adsorbate-free RuAl(110), ordered monolayer of the thiol C18H38S (R-SH → RS* + ½ H2, R = octadecyl), surface density 5.32 molecules per nm², 2 in each cell | BEEF-vdW on rev-vdW-DF2 geometries (remark: this kind of calculation missed its lab check; r2SCAN+rVV10's magnetism here may be an artefact; such changes were mostly too negative) | work function difference (coated minus uncoated): -1.33 eV